Computed values

PBEsol run on Fe2CoNi (Pmm2, No. 25), shear strain of +3.6% between the [001] and [010] directions finished: mean nearest-neighbour distance = 2.447 Å, minimum distance from Ni to its nearest neighbors = 2.450 Å, longest Ni–neighbour distance in the first coordination sphere = 2.503 Å
r2SCAN run on RbLaS2 (R-3m, No. 166), +2.4% biaxial strain parallel to (10-10), zero out-of-plane strain finished: mean nearest-neighbour distance = 3.060 Å, minimum distance from La to its nearest neighbors = 2.931 Å, longest La–neighbour distance in the first coordination sphere = 2.958 Å
PBEsol run on Co4HfZrSi4 (Cmmm, No. 65), +3% biaxial strain parallel to (001), zero out-of-plane strain finished: mean nearest-neighbour distance = 2.381 Å, minimum distance from Co to its nearest neighbors = 2.257 Å, longest Co–neighbour distance in the first coordination sphere = 2.258 Å
PBE run on HfTa3O8 (P-4m2, No. 115), in the HfZr3O8 lattice finished: mean nearest-neighbour distance = 2.047 Å, average distance from the Ta site to its 4 nearest neighbors = 2.041 Å
PBE+D3(BJ) run on In2PI (R3m, No. 160), in the In2PBr lattice finished: mean nearest-neighbour distance = 2.756 Å, average distance from the I site to its 3 nearest neighbors = 3.056 Å
PBE run on La3Ti2AlO9 (P-3m1), +4.5% shear strain between [0001] and [11-20] finished: mean nearest-neighbour distance = 2.071 Å, minimum distance from Al to its nearest neighbors = 1.857 Å, longest Al–neighbour distance in the first coordination sphere = 1.938 Å
PBE run on Ti3Ru5RhAl3 (P4mm), +4.5% uniaxial strain along [100], other dimensions held finished: mean nearest-neighbour distance = 2.647 Å, minimum distance from Ti to its nearest neighbors = 2.622 Å, longest Ti–neighbour distance in the first coordination sphere = 3.196 Å
PBEsol run on Re3N (P-6m2, No. 187), +3% biaxial strain parallel to (11-20), zero out-of-plane strain finished: mean nearest-neighbour distance = 2.326 Å, minimum distance from N to its nearest neighbors = 2.186 Å, longest N–neighbour distance in the first coordination sphere = 2.209 Å
PBE run on YMn2O4 (C2/c, No. 15), +2% biaxial strain parallel to (001), zero out-of-plane strain (remark: not the ground state) finished: mean nearest-neighbour distance = 2.044 Å, minimum distance from Y to its nearest neighbors = 2.263 Å, longest Y–neighbour distance in the first coordination sphere = 2.296 Å
PBEsol run on NbSSe, sheet, +1.5% biaxial strain in its plane finished: mean nearest-neighbour distance = 2.510 Å, distance between the outermost atomic planes = 3.187 Å, minimum distance from Nb to its nearest neighbors = 2.462 Å, longest Nb–neighbour distance in the first coordination sphere = 2.607 Å
PBE+D3(BJ) run on Ga4Se3S (P3m1, No. 156), -3.6% biaxial strain parallel to (0001), zero out-of-plane strain finished: mean nearest-neighbour distance = 2.404 Å, minimum distance from Ga to its nearest neighbors = 2.341 Å, longest Ga–neighbour distance in the first coordination sphere = 2.431 Å
LDA run on ZrSi5N8 (I-4, No. 82), +1.5% biaxial strain parallel to (001), zero out-of-plane strain finished: mean nearest-neighbour distance = 1.763 Å, minimum distance from Si to its nearest neighbors = 1.711 Å, longest Si–neighbour distance in the first coordination sphere = 1.824 Å
r2SCAN run on TaNbO5 (Cm, No. 8), -2.25% biaxial strain parallel to (001), zero out-of-plane strain finished: mean nearest-neighbour distance = 1.844 Å, minimum distance from Ta to its nearest neighbors = 1.820 Å, longest Ta–neighbour distance in the first coordination sphere = 2.051 Å
PBEsol run on Zn2SSe (Cm, No. 8), shear strain of +3.6% between the [001] and [010] directions finished: mean nearest-neighbour distance = 2.351 Å, minimum distance from Zn to its nearest neighbors = 2.320 Å, longest Zn–neighbour distance in the first coordination sphere = 2.442 Å
PBE run on InAgSe (P4/mmm, No. 123), in the InNaSe lattice finished: mean nearest-neighbour distance = 2.822 Å, average distance from the Ag site to its 4 nearest neighbors = 2.931 Å
r2SCAN run on NaBa3N (P63/mmc, No. 194), shear strain of +1.5% between the [0001] and [1-100] directions finished: mean nearest-neighbour distance = 3.030 Å
PBE run on RbI (Fm-3m, No. 225), in the RbBr lattice finished: mean nearest-neighbour distance = 3.511 Å, average distance from the I site to its 6 nearest neighbors = 3.511 Å
r2SCAN run on Ta (Im-3m, No. 229), uniaxial ε_[110] = +2.4%, ε_⊥ = 0 finished: mean nearest-neighbour distance = 2.865 Å, minimum distance from Ta to its nearest neighbors = 2.865 Å, longest Ta–neighbour distance in the first coordination sphere = 2.911 Å
PBE+D3(BJ) run on beta-HfNCl, +2.4% biaxial strain parallel to (0001), zero out-of-plane strain finished: mean nearest-neighbour distance = 2.339 Å, minimum distance from Hf to its nearest neighbors = 2.128 Å, longest Hf–neighbour distance in the first coordination sphere = 2.154 Å
r2SCAN run on beta-Pt2Si, uniaxial ε_[0001] = +3.6%, ε_⊥ = 0 finished: mean nearest-neighbour distance = 2.401 Å, minimum distance from Pt to its nearest neighbors = 2.362 Å, longest Pt–neighbour distance in the first coordination sphere = 2.914 Å
PBE run on β-ZrMo2O8, uniaxial ε_[100] = +2%, ε_⊥ = 0 finished: mean nearest-neighbour distance = 1.846 Å, minimum distance from Zr to its nearest neighbors = 2.155 Å, longest Zr–neighbour distance in the first coordination sphere = 2.405 Å
PBE run on TiRu (Pm-3m), on the lattice of TiCo finished: mean nearest-neighbour distance = 2.580 Å, average distance from the Ru site to its 8 nearest neighbors = 2.580 Å
PBE run on Pd5NiTe6 (P-3m1, No. 164), in the Cr5NiTe6 lattice finished: mean nearest-neighbour distance = 2.792 Å, average distance from the Pd site to its 8 nearest neighbors = 2.894 Å
PBEsol run on Ba2SrTi3O9 (Cmmm, No. 65), +1% biaxial strain parallel to (001), zero out-of-plane strain finished: mean nearest-neighbour distance = 2.142 Å, minimum distance from Sr to its nearest neighbors = 2.762 Å, longest Sr–neighbour distance in the first coordination sphere = 2.819 Å